Task: estimate the DFT-r2SCAN result for the (10-1) surface of Cu2RuO5 (C2/m) (ending in O over O).
Answer: μ$_{loc}$ (topmost Cu atoms) 0.50 μ_B and μ$_{loc}$ (topmost Ru atoms) 0.57 μ_B

Q: What does DFT-r2SCAN give for a monoclinic NiCo$_2$Se$_4$(100) slab (C2/m) (terminated by half a plane of Ni, with 2 Se beneath)?
A: The μ$_{loc}$ (topmost Ni atoms) is 0.46 μ_B.

Task: estimate the r²SCAN+U result for the (10-12) surface of Sr3MnSn2O9 (P-3m1) (ending in half a plane of O over Sr3MnSn2O3).
Answer: μ$_{loc}$ (topmost Mn atoms) 2.42 μ_B

Task: estimate the r²SCAN+U+rVV10 result for a vanadium tetrafluoride(31$\bar{1}$) slab (P2$_1$/c) (terminated by F (out of V$_2$F$_2$), with 2 F, F, V$_2$F (out of V$_2$F$_2$) and F beneath).
Answer: μ$_{loc}$ (topmost V atoms) 0.73 μ_B

Task: estimate the DFT-r2SCAN result for a GdFe$_4$B(10$\bar{1}$1) slab (P6/mmm) (terminated by half a plane of Gd, with Fe beneath).
Answer: μ$_{loc}$ (topmost Gd atoms) 7.32 μ_B and μ$_{loc}$ (topmost Fe atoms) 3.00 μ_B

Task: estimate the DFT-r2SCAN result for the (11$\bar{1}$) surface of ziesite (copper pyrovanadate) (CuO$_3$-terminated, with CuO beneath).
Answer: μ$_{loc}$ (topmost Cu atoms) 0.59 μ_B

Task: estimate the DFT-r2SCAN result for a Co$_2$NbSn(100) slab (Fm$\bar{3}$m) (terminated by half a plane of Co, with NbSn beneath).
Answer: μ$_{loc}$ (topmost Co atoms) 1.33 μ_B

Task: estimate the r²SCAN+U result for a Ca$_2$NiWO$_6$(001) slab (P2$_1$/c) (terminated by half a plane of Ca$_2$O$_2$, with 2 O beneath).
Answer: μ$_{loc}$ (topmost Ni atoms) 1.64 μ_B

Q: What does DFT-r2SCAN give for a RbYbO$_2$(10$\bar{1}$4) slab (R$\bar{3}$m) (O-terminated, with RbYb beneath)?
A: The μ$_{loc}$ (topmost Yb atoms) is 0.88 μ_B.

Q: What does DFT-r2SCAN give for a Co$_2$Ni$_7$(0001) slab (P$\bar{3}$1m) (terminated by 3 Ni, with Co$_2$Ni beneath)?
A: The μ$_{loc}$ (topmost Ni atoms) is 0.85 μ_B and the μ$_{loc}$ (topmost Co atoms) is 2.00 μ_B.

Q: What does DFT-r2SCAN give for a V$_4$MoSb$_4$(210) slab (I4/m) (terminated by VSb (out of V$_4$MoSb$_2$), with Sb, V$_3$MoSb (out of V$_4$MoSb$_2$) and Sb beneath)?
A: The μ$_{loc}$ (topmost V atoms) is 1.65 μ_B and the μ$_{loc}$ (topmost Mo atoms) is 0.64 μ_B.

Task: estimate the DFT-r2SCAN result for a Nb$_2$VO$_6$(001) slab (P4$_2$/mnm) (terminated by half a plane of VO$_2$, with NbO$_2$ beneath).
Answer: μ$_{loc}$ (topmost V atoms) 1.95 μ_B

Task: estimate the DFT-r2SCAN result for a BaPdF$_5$(100) slab (C2/c) (F-terminated, with F and BaPdF beneath).
Answer: μ$_{loc}$ (topmost Pd atoms) 0.46 μ_B

Q: What does DFT-r2SCAN give for the (100) surface of Cu(IO3)2 (P21) (ending in O over O and O)?
A: The μ$_{loc}$ (topmost Cu atoms) is 0.65 μ_B.

Task: estimate the DFT-r2SCAN result for a FeTi$_4$S$_8$(11$\bar{1}$) slab (C2/m) (terminated by 2 S, with 2 Ti beneath).
Answer: μ$_{loc}$ (topmost Fe atoms) 3.35 μ_B

Task: estimate the r²SCAN+rVV10 result for the (011) surface of C8H7CoN3O2S2 (P-1) (ending in S over C).
Answer: μ$_{loc}$ (topmost Co atoms) 2.39 μ_B

Q: What does DFT-r2SCAN give for a ScCo$_2$(110) slab (Fd$\bar{3}$m) (terminated by half a plane of Co, with ScCo beneath)?
A: The μ$_{loc}$ (topmost Co atoms) is 1.93 μ_B and the μ$_{loc}$ (topmost Sc atoms) is 0.39 μ_B.

Q: What does DFT-r2SCAN give for a Ce$_2$Ni$_5$B$_4$(110) slab (C2/m) (B-terminated, with Ni beneath)?
A: The μ$_{loc}$ (topmost Ce atoms) is 0.87 μ_B.

Q: What does DFT-r2SCAN give for a Sr$_3$IrO$_6$(01$\bar{1}$2) slab (R$\bar{3}$) (Sr-terminated, with 2 O, Sr and 2 O beneath)?
A: The μ$_{loc}$ (topmost Ir atoms) is 1.10 μ_B.

Task: estimate the DFT-r2SCAN result for a BaMn$_2$Ge$_2$(001) slab (I4/mmm) (terminated by half a plane of Ba, with Ge beneath).
Answer: μ$_{loc}$ (topmost Mn atoms) 3.83 μ_B

Q: What does r²SCAN+U give for an ilmenite-type manganese metastannate(10$\bar{1}$4) slab (O-terminated, with 2 O beneath)?
A: The μ$_{loc}$ (topmost Mn atoms) is 4.14 μ_B.

Q: What does r²SCAN+rVV10 give for a SrMnSb$_2$(100) slab (P4/nmm) (SrMnSb$_2$-terminated, with SrMnSb$_2$ beneath)?
A: The μ$_{loc}$ (topmost Mn atoms) is 4.10 μ_B.

Q: What does r²SCAN+U give for the (110) surface of Li2FeSiO4 (Pmn21) (ending in Fe over O)?
A: The μ$_{loc}$ (topmost Fe atoms) is 3.29 μ_B.

Task: estimate the DFT-r2SCAN result for the (100) surface of Ni3Cu (P4/mmm) (ending in half a plane of NiCu over 2 Ni).
Answer: μ$_{loc}$ (topmost Ni atoms) 0.95 μ_B